Calculated properties

Calculations on the reaction MoO(C6H6)* → Mo(C6H6)* + O* on Mo(110) precovered with 10.7 O per nm² (1.12 nm² cell) with harmonic transition-state theory on r2SCAN+rVV10//rev-vdW-DF2 (remark: the same calculation in rev-vdW-DF2 missed its lab check on clean surfaces' barriers; the layer rearranges into a higher form than its reference, and a lower one may exist; the layer has a lower arrangement that the search missed; the barrier may be far too high, as the path may not begin at the reactant's lowest pose; may be too fast, as any rise to the separated fragments isn't counted) yield a log10 of the forward rate constant in s⁻¹ (200 °C) of -6.4, a log10 of the forward rate constant in s⁻¹ (300 °C) of -2.9 and a log10 of the forward rate constant in s⁻¹ (400 °C) of -0.5.
Calculations on the gas-phase ion-pair formation e⁻ + SbMe2(NHtBu) → SbMe(NHtBu)⁺ + CH3⁻ + e⁻ with r2SCAN-D4//ωB97X-D3(BJ) (remark: not checked against measurements) yield a thermochemical threshold energy at 0 K of 8.67 eV.
Calculations on substitutional Sn on the Zr site at a prismatic ⟨a⟩ edge dislocation in Zr (zirconium) (space group P6_3/mmc) (b = 1/3⟨11-20⟩, line direction [0001], slip plane (1-100), one defect per 10.2 Å of dislocation line) with DFT-PBEsol yield a distance from Sn to its nearest atom (at the core) of 2.88 Å, a Löwdin charge of Sn (at the core) of -0.42 e, a distance of its best site from the core's centre of 1.7 Å and an excess Voronoi volume of its best site in the clean core of -4.2 %.
Calculations on Tc on Zr's site in monoclinic ZrO2 (space group P21/c) (net spin 2 μB at charge +1 and 3 μB at charge 0) with DFT-r2SCAN (remark: the host also self-traps holes; such barriers missed their lab check, and real ones can be far lower) yield a Marcus capture barrier (hole capture at charge 0) of 0.01 eV.
With DFT-HSE06, we obtain for a defect pair of a B-for-Mg substitution and a N-for-O substitution (B_Mg–N_O) in MgO (magnesium monoxide) (charge +1, spin 1/2, about Cs symmetry, nucleus: O with 1 B at 1.41 Å and 4 Mg at 2.16 to 2.25 Å, 2.44 Å from the atom with the most spin, mean of 2 alike) (remark: this charge is never the stable one) a principal ¹⁷O hyperfine value (smallest in size) of 1.07 MHz, a principal ¹⁷O hyperfine value (middle in size) of 1.57 MHz, a principal ¹⁷O hyperfine value (largest in size) of -18.5 MHz and a core-polarization part of the isotropic ¹⁷O hyperfine coupling of 5.10 MHz.
Calculations on 2H-WSe2 (P63/mmc) with a substitutional Fe_W density of 6.7×10²⁰ cm⁻³ (4.17% of the W sublattice) (bulk layered crystal, ordered array of neutral dopants, lattice fixed at undoped r2SCAN+rVV10, site symmetry -6m2, no SOC) with LAK on r2SCAN+rVV10 geometries (remark: not checked against measurements; another form is close in energy, and other methods may prefer it) yield a shift of the conduction band edge on doping (aligned at the host's cores) of 0.038 eV, a spectral weight kept by the conduction band edge of 84 %, a share of the conduction band edge on Fe of 4.1 % and a spin splitting of the conduction band edge (minority minus majority) of -0.150 eV.
With r2SCAN+rVV10 on rescaled r2SCAN geometries, we obtain for diffusion of interstitial Br in CoSi (cobalt monosilicide) (space group P2_13) (pathway passes through substitutional Br on the Co site, with the Co atom kicked out) (remark: not checked against measurements; the small cell strains the interstitial, raising its energy; the small cell strains the saddle, raising its energy; an unconverged hop may be higher) a migration barrier for diffusion in three dimensions (without zero-point energy) of 1.02 eV and a migration barrier for diffusion in three dimensions (with zero-point energy from r2SCAN) of 1.01 eV.
Calculations on a Mn adatom on Mg(0001) with r2SCAN+rVV10 (remark: this method missed its lab check on metal adatoms) yield an adsorption energy from the free atom (negative if bound) of -1.472 eV.
With harmonic transition-state theory on r2SCAN+rVV10//rev-vdW-DF2, we obtain for ring-opening reaction of cyclo[CCCCHCHCH]* to adsorbed CCHCHCHCC over Rh(100) (remark: the same calculation in rev-vdW-DF2 missed its lab check on barriers) a log10 of the forward rate constant in s⁻¹ (200 °C) of 6.0, a log10 of the forward rate constant in s⁻¹ (300 °C) of 7.3, a log10 of the forward rate constant in s⁻¹ (400 °C) of 8.2 and a log10 of the backward rate constant in s⁻¹ (300 °C) of -7.5.
Calculations on HfO2 in the antipolar Pbca structure, dual-substituted on the cation sublattice with 6.25% Y and 6.25% Ta (epitaxially strained to the (001) plane of the polar phase at +2% biaxial strain, in its own lowest-energy orientation, single Hf28Y2Ta2O64 SQS) with HSE06 on r2SCAN+rVV10 geometries (remark: not checked against measurements) yield a calculated band gap (counting any defect levels) of 5.27 eV.
Calculations on Si–Si bond cleavage by water in the Si cluster model Si(OH)3-SiF3 in the aqueous phase (3 additional explicit water molecules, pure water, associative mechanism) with LC-ωPBE-D3(BJ)/SMD//B3LYP-D4 (remark: this method missed its lab check) yield a Gibbs energy of the reactant complex relative to the separated reactants (25 °C) of 5.2 kJ/mol, a Gibbs energy of the first transition state relative to the separated reactants (Si-O forms, 25 °C) of 35.6 kJ/mol, a Gibbs energy of the first intermediate relative to the separated reactants (adduct, 25 °C) of 32.1 kJ/mol, a Gibbs energy of the second transition state relative to the separated reactants (Si-Si breaks and H transfer, 25 °C) of 65.6 kJ/mol, a Gibbs energy of the second intermediate relative to the separated reactants (with the bond broken and a new group on the center, 25 °C) of 32.1 kJ/mol and a Gibbs energy of the third transition state relative to the separated reactants (H transfer, 25 °C) of 26.3 kJ/mol.
Calculations on an O atom (bonded to 2 In and 1 Ga; 3.40 Å from the defect) at an O vacancy (charge +2; the missing O was bonded to 3 In; nearest metals In at 2.3 Å, In at 2.4 Å, In at 2.8 Å, In at 3.6 Å and In at 3.6 Å) in amorphous InGaZnO_x (In/Ga/Zn molar ratio 4/1/1) with HSE06 on r2SCAN geometries (remark: such values missed their lab check; a learned potential made the glass; includes a lasting rearrangement of the glass) yield a quadrupole coupling C_Q of ¹⁷O of 4.40 MHz.
With HSE06 + transition-state theory with a kT/h prefactor, we obtain for a Si dangling bond (backed by two Si and one O) near the interface of HfSiO4 on Si(001) (0.6 Å into the Si from interface 2, the lower (001) face of Si against HfSiO4, total charge 0, reaction: Si• + H2S → Si-SH + H) (remark: one path at one site in one model; the bonds that change differ from those named; the released atom ends up bonded, not free; not checked against measurements) a log10 of the zero-point-corrected reverse rate per second (at 125 °C) of 3.1 and a log10 of the zero-point-corrected reverse rate per second (at 400 °C) of 7.3.
Calculations on the gas-phase MoCl5 + In(CH3)3 ligand-exchange product complex before dissociation into Mo(CH3)Cl4 and In(CH3)2Cl (spin multiplicity 2) with ωB97X-D3(BJ) yield a In-Cl distance (bond that the reaction forms) of 2.53 Å and a In-Cl Mayer bond order (bond that the reaction forms) of 0.46.
Calculations on Rh_3 on clean C54 TiSi2(001) (lowest-energy configuration found, surface reaction allowed) with DFT-PBEsol (remark: the same calculation in r2SCAN+rVV10 missed its lab check; may include a change of the surface itself; it reacts with the surface, and a lower structure may well be missing; the thin slab distorts; the surface is metastable, as it has a lower form) yield a binding energy per atom against isolated adatoms (positive if bound) of 0.45 eV, an energy per atom relative to the bulk metal of -1.73 eV and a binding energy per atom against free atoms (positive if bound) of 8.40 eV.
Calculations on C2 adsorbed on Si/Ti-terminated Ti5Si3(0001) with optB88-vdW//rev-vdW-DF2 (remark: the same calculation in rev-vdW-DF2 missed its lab check; the program warned about an electronic state; an adsorbed atom has sunk below the surface) yield a formation energy (against CH4(g) and H2(g)) of 0.86 eV.
Calculations on the reaction Ru(C2H5)Cp(CO)2* → Ru(C2H5)(CO)2* + (Cp)* on Ru(0001) precovered with 3.8 NH per nm² (supercell area of 1.59 nm²) with RPBE//rev-vdW-DF2 (remark: DFT didn't follow the whole path; the clean surface's value is doubtful; it binds differently on the clean surface) yield an energy of the transition state less that on the clean surface, both relative to the gas of 0.60 eV.
Calculations on the dissociation of adsorbed Al(CH3)2Cl into adsorbed Al(CH3)2 and Cl on CH2CHCH2-precovered Al/Ir-terminated IrAl(110) (2.9 CH2CHCH2/nm²) (supercell area of 1.02 nm²) with rev-vdW-DF2 (remark: the layer rearranges into a higher form than its reference, and a lower one may exist) yield a Al-Cl distance in the transition state (breaking bond) of 2.76 Å, a magnitude of the transition state's imaginary frequency (rigid slab) of 74 cm-1, a net Bader charge on the adsorbate in the transition state of 0.24 e and a zero-point correction to the forward barrier of -0.02 eV.
Calculations on an N atom (bonded to 2 C and Hf) of intact adsorbed HfCp(NMe2)3 on am-HfO2 with a surface F concentration of 6.7 at./nm² (θ = 0.84 nm⁻²) with r2SCAN+rVV10 (remark: one small patch, and a learned potential made the glass; the surface is metastable, as it has a lower form) yield a shortest bond length N-C of 1.44 Å, a longest bond length N-C of 1.45 Å, a bond length N-Hf of 2.08 Å and a height above the adsorbate-free surface's top heavy atom of 0.0 Å.
With DFT-r2SCAN, we obtain for an O atom (bonded to 1 In, 1 Ga and 1 Zn; 3.23 Å from the defect) at an O vacancy (charge 0; the missing O was bonded to 1 In and 2 Zn; nearest metals Zn at 1.7 Å, Zn at 1.8 Å, In at 1.8 Å, In at 3.2 Å and Ga at 3.5 Å) in amorphous In-Ga-Zn oxide (In:Ga:Zn = 3:1:2) (remark: such values missed their lab check; a learned potential made the glass; the sign means little, as η is near 1) a quadrupole coupling C_Q of ¹⁷O of 5.42 MHz and a field-gradient asymmetry η of 0.91.
Calculations on a Ga atom (neighbours O at 1.80, 1.84 and 1.92 Å; H at 1.59 Å; nearest metal Ga at 2.79 Å; 1.59 Å from the defect) at an O vacancy holding one H (charge -1; as H on metal; the missing O was bonded to 1 In and 2 Ga; nearest metals Ga at 1.9 Å, In at 2.0 Å, Ga at 2.5 Å, Zn at 2.7 Å and In at 3.1 Å) in amorphous In-Ga-Zn oxide (In:Ga:Zn = 1:2:1) with HSE06 on r2SCAN geometries (remark: such values missed their lab check; a learned potential made the glass; metals trap two of the electrons, and in HSE06 such forms are almost never as stable as charge +1; includes a lasting rearrangement of the glass) yield a quadrupole coupling C_Q of ⁷¹Ga of 22.6 MHz and a field-gradient asymmetry η of 0.55.
With r2SCAN+rVV10, we obtain for antipolar o-Hf0.5Zr0.5O2 (Pbca) with 12.5% Cr cation substitution compensated by 3.12% vacancies on the O sublattice (zero stress, one Hf14Zr14Cr4O62 special quasirandom structure (SQS)) (remark: not checked against measurements) a calculated band gap (counting any defect levels) of 2.37 eV.
Calculations on the aqueous Si–O cleavage reaction between NH2OH (reacting at its O site) and SiF3-OSiH3 (a molecular model of SiO2) (3 additional explicit water molecules, 1 M etchant, associative mechanism) with ωB97M-V/SMD//B3LYP-D4 (remark: this method missed its lab check) yield a Gibbs energy of the third intermediate relative to the separated reactants (adduct, 25 °C) of -14.4 kJ/mol, a Gibbs energy of the fourth intermediate relative to the separated reactants (adduct, 25 °C) of 17.5 kJ/mol, a Gibbs energy of the fifth intermediate relative to the separated reactants (adduct, 25 °C) of 8.8 kJ/mol, a Gibbs energy of the sixth transition state relative to the separated reactants (Si-O breaks, 25 °C) of 17.0 kJ/mol and a Gibbs energy of the product complex relative to the separated reactants (25 °C) of -7.3 kJ/mol.
Calculations on the etch step (*Ge)GeI3 + I(g) → *Ge• + GeI4(g) (I• breaking the last Ge-Ge back bond) on Ge(111) with every top Ge atom bearing a single H (1.25 nm² supercell) with HSE06-D3(BJ)//r2SCAN+rVV10 with a ωB97M-V cluster correction (remark: not checked against measurements; without the halogen atom's spin-orbit coupling) yield an adsorption energy before reaction (negative if bound) of -0.45 eV.
Calculations on a Mo atom (bonded to O and 4 Cl, and to O of the surface) of intact adsorbed MoOCl4 on bare anatase-phase TiO2 (101) substrate (θ = 0.86 nm⁻²) with HSE06 ΔSCF on r2SCAN+rVV10 geometries (remark: not checked against measurements; partly dissociated, with a bond stretched by over 18%; at best metastable, as a reacted form is lower; less sure, as electrons probably drifted into a level that the hole pulls down; less sure for a transition metal in a compound) yield a core-level Mo 3d5/2 binding-energy shift (relative to Mo bonded to O and 4 Cl in gaseous MoOCl4) of -1.57 eV.
Calculations on HCOOH on fluorinated bixbyite Y2O3(111) (3.1 bridging F/nm²) (coverage 0.52 per nm², reacted: split into CHO2 (on Y) and H (on O), 1 O-H bond opened) with RPBE-D3//r2SCAN+rVV10 (remark: not checked against measurements; other products may be lower) yield a reactive adsorption energy from the gas (negative if exothermic) of -2.21 eV.
Calculations on a defect pair of an Al-for-Si substitution and a Zr-for-Si substitution (Al_Si–Zr_Si) in alpha-quartz silicon(IV) oxide (space group P3_221) (N↑ − N↓ equivalent to 2 μB at q = +1 and 1 μB at q = 0, higher-lying local minimum at q = +1) with DFT-HSE06 (remark: the same atoms are lower as another defect; such energies were too low in their lab check) yield a vertical emission energy if radiative (electron capture at charge +1) of 6.42 eV and a vertical photoionization energy (hole release from charge +1) of 1.40 eV.
Calculations on an adatom of Cl on free-standing monolayer WSe2 (2H) under 2% biaxial compression with DFT-HSE06 (remark: not checked against measurements) yield a binding energy of the free neutral atom to the sheet (positive if bound) of 0.67 eV.
With DFT-HSE06, we obtain for a defect pair of an O-for-N substitution and the B vacancy (O_N–V_B) in BN (boron nitride) (space group F-43m) (charge 0, spin 1, about C3v symmetry, nucleus: N with 4 B at 1.56 to 1.58 Å, 2.46 Å from the atom with the most spin, mean of 3 alike) an isotropic ¹⁴N hyperfine coupling a of 2.85 MHz, an axial ¹⁴N hyperfine coupling b (A∥ = a + 2b) of 1.04 MHz, a quadrupole coupling eQVzz/h of ¹⁴N of 0.10 MHz, a net spin on the atom (in its Voronoi cell) of 0.031 electrons, a net s spin on the atom (in its PAW sphere) of 0.002 electrons and a net p spin on the atom (in its PAW sphere) of 0.024 electrons.
With ωB97X-D3(BJ), we obtain for the exit-channel complex of the protolysis Ru(OH)2F3(g) + H2O(g) → Ru(OH)3F2(g) + HF(g) (spin multiplicity 2) a Ru-F distance (bond that the reaction breaks) of 3.44 Å, a Ru-F Mayer bond order (bond that the reaction breaks) of 0.03, a H-O distance (bond that the reaction breaks) of 3.76 Å, a H-O Mayer bond order (bond that the reaction breaks) of 0.00, a Ru-O distance (bond that the reaction forms) of 1.81 Å and a Ru-O Mayer bond order (bond that the reaction forms) of 1.06.
With DFT-HSE06, we obtain for the SiO2/4H-SiC(11-20) interface with one nearby C atom replaced by Si (on the 4H-SiC side, 3.8 Å from interface 1, site with 4 Si nearest neighbors) (remark: one site in one model) a net spin moment (charge state 0) of 0.00 μB, a length of the Si atom's shortest bond, to Si (charge state 0) of 2.147 Å and an intrinsic atomic orbital (IAO) charge of the Si atom (charge state 0) of -0.27 e.
With r2SCAN+rVV10, we obtain for a single Al adatom at an A-type step on Al(111) with Ag in every other edge site (remark: this method missed its lab check on metal adatoms; the added element's arrangement is assumed; one such structure, met by chance) an adsorption energy from the free atom, once it has entered or rearranged the surface of -3.632 eV.